HfTaC2 (space group P4/nmm) was studied in MACE-MPA-0 (machine-learned potential), where its volume equals 11.8 Å³ per atom.
Zr3MoN4 (space group P-6m2) was studied in r²SCAN, where its volume equals 11.5 Å³ per atom.